Within GGA-PBEsol, ordered In2CS0.5Te0.25Se0.25 [Imm2] is found to have a ρ of 7.247 g/cc, an average nearest-neighbor distance ⟨d_NN⟩ of 2.489 angstrom, a cell length a of 3.588 angstrom, a lattice constant b of 25.36 angstrom, a c-axis length of 6.233 angstrom and an average distance from the In site to its first coordination shell of 2.518 angstrom.
Within r²SCAN, In2Pt [I4/mcm] is found to have a ρ of 11.47 g/cc, an average nearest-neighbor distance ⟨d_NN⟩ of 2.833 angstrom, a cell length a of 6.648 angstrom, a c-axis length of 5.565 angstrom and a mean distance d_avg of the 10 nearest atoms from the Pt site of 2.843 angstrom. As measured, In2Pt (damiaoite, Fm-3m) has a density of 10.94 g/cm³ (given as specific gravity).
Al3B5N5Sb3 [P3m1] was studied in r2SCAN+rVV10, where its ρ equals 4.910 g/cc, its average nearest-neighbor distance ⟨d_NN⟩ equals 1.990 angstrom, its cell length a equals 2.820 angstrom and its c-axis length equals 28.00 angstrom.
Within HSE, ordered Cd0.2Zn0.8Se [I-4m2] is found to have a ρ of 5.274 g/cc, an average nearest-neighbor distance ⟨d_NN⟩ of 2.490 angstrom, a cell length a of 4.080 angstrom, a c-axis length of 29.09 angstrom and a mean distance d_avg of the 4 nearest atoms from the Cd site of 2.635 angstrom.